Simulation summary

Task: estimate the MACE-MPA-0 (machine-learned potential) result for wurtzite AlN [P63mc] (+0.75% shear strain between [0001] and [1-100]).
Answer: strain energy per atom 0.188 meV per atom and τ 0.760 GPa

Task: estimate the DFT (LDA) result for trigonal Al2AsBi [P3m1].
Answer: B0 56 GPa

Q: What does DFT-PBE give for monoclinic Zn3Sb2O8 [C2/c]?
A: The conduction-band effective mass is 0.30 mₑ.

Task: estimate the GFN1-xTB (tight binding) result for rock-salt germanium carbide.
Answer: V/N 10.6 Å3/atom

Task: estimate the DFT-PBE result for monoclinic ordered Ge0.25Si0.75O2 [C2/m].
Answer: shortest center-to-vertex distance in the O coordination polyhedron 1.771 Å and d_max from O to its first coordination shell 1.926 Å

Q: What does GW (G0W0@PBE) give for 3C-SiC [F-43m]?
A: The calculated energy band gap is 2.14 eV.
In the lab, it shows a band gap of 2.4 eV (beta).

Task: estimate the PBE+D3(BJ) result for trigonal vanadium(IV) selenide [P-3m1] (remark: not the ground state).
Answer: ρ_calc 6.152 g/cm3, mean nearest-neighbour distance 2.471 Å, lattice parameter a 3.299 Å, lattice constant c 5.981 Å and mean bond length between the V site and its 6 nearest neighbours 2.471 Å
Experiment gives it a = 3.359, c = 6.108 Å (octahedral coordination).

Q: What does EAM (force field) give for orthorhombic Ni2PtFe [Pmma]?
A: The V/N is 11.7 Å3/atom.

Task: estimate the revPBE result for a 2D sheet of Mo2TaS4TeSe.
Answer: density of states within about 0.2 eV of the Fermi energy 0.373 states/eV per atom

Task: estimate the PET-OMAD-S (machine-learned potential) result for tetragonal tungstia [P4/nmm].
Answer: elastic modulus C44 57.70 GPa, isotropic Poisson ratio (VRH) 0.269, polycrystalline longitudinal elastic wave velocity vl 6.570 km s⁻¹, transverse elastic wave velocity in the polycrystal 3.695 km s⁻¹ and Debye temperature ΘD from the average sound velocity 508.9 K
When WO3 (phase not stated) is measured, the Debye temperature is 380 K (1 to 55 K, calorimetric, heat capacity).

Q: What does PBE+D3(BJ) give for orthorhombic ordered W0.25Mo0.75S2 [Imm2] (-1.5% equibiaxial strain in (010))?
A: The lattice parameter a is 3.102 Å, the unit-cell parameter b is 24.28 Å, the lattice constant c is 5.374 Å, the ρ_calc is 5.973 g/cm3, the mean nearest-neighbour distance is 2.391 Å and the shortest center-to-vertex distance in the Mo coordination polyhedron is 2.390 Å.

Task: estimate the SevenNet-0 (machine-learned potential) result for Si4C3Ge [Amm2] (+2.4% uniaxial strain along [010]).
Answer: V/N 12.8 Å3/atom

Task: estimate the PBEsol+D3(BJ) result for cubic RbSb2 [Fd-3m] (remark: doubtful).
Answer: density of states within about 0.2 eV of the Fermi energy 0.893 states/eV per atom

Task: estimate the PBE+D3(BJ) result for trigonal ordered In0.5Ga0.5S0.5Se0.5 [P3m1].
Answer: V/N 25.4 Å3/atom

Q: What does DFT-PBEsol give for orthorhombic ordered SnZr0.5Ti0.5O3 [Pmm2] (uniaxial strain ε = -3% along [010])?
A: The strain energy per atom is 5.070 meV per atom and the tension-positive uniaxial stress is -3.772 GPa.

Task: estimate the DFT-PBE result for rhombohedral ordered Hf0.25Zr0.75Se2 [R-3m].
Answer: V/N 23.8 Å3/atom